{"formula": "Ga2PdY2", "sg": "C2/m", "case": "(010)-oriented surface, d_slab = 6.4 Å", "xc": "PET-OMat-S (machine-learned potential)", "surface formation energy [J/m²]": 1.18}
{"formula": "TaHfSSe3", "sg": "P3m1", "case": "bromine substituting for sulfur (Br_S), substituted fraction x = 1/4", "xc": "r2SCAN+D3(BJ)", "ΔE_sub [eV]": -0.36}
{"formula": "Al", "sg": "P4132", "case": "Ge substituting for Al (site 1 of 2), 1 in 40", "xc": "r2SCAN+D3(BJ)-ATM", "remark": "doubtful", "density of states N(E) averaged over approximately E_F ± 0.4 eV [states/eV per atom]": 0.360}
{"formula": "Hg4CdTe5", "sg": "Imm2", "case": "(100)-oriented surface, d_slab = 6.9 Å", "xc": "PET-MAD-S 1.6 (machine-learned potential)", "remark": "doubtful: the cells may differ in a second way, such as a distortion that only some of them made, so their differences needn't come from the stated change", "surface formation energy [J/m²]": 0.23}
{"formula": "Sr2Pt2InSn3", "sg": "Cm", "xc": "r²SCAN", "V/N [A^3/atom]": 25.0}
{"formula": "W2Nb2S7Te", "sg": "P3m1", "case": "antimony substituting for niobium (Sb_Nb) (3-fold site), doped with 25% antimony", "xc": "rVV10", "density of states N(E) averaged over approximately E_F ± 0.4 eV [states/eV per atom]": 0.394}
{"formula": "SnSrLi2Se4", "sg": "I-42m", "case": "(100)-oriented surface, d_slab = 3.5 Å", "xc": "PBEsol+D3(BJ)", "electron affinity χ [eV]": 3.68}
{"formula": "Ni3Hf4P8", "sg": "P-4m2", "xc": "PBEsol", "density of states N(E) averaged over approximately E_F ± 0.4 eV [states/eV per atom]": 0.398, "Voigt–Reuss–Hill shear modulus [GPa]": 84.62, "isotropic Young's modulus in the Voigt–Reuss–Hill (VRH) scheme [GPa]": 217.2, "elastic tensor component C11 [GPa]": 266.4, "elastic tensor component C12 [GPa]": 109.2, "elastic tensor component C13 [GPa]": 127.4}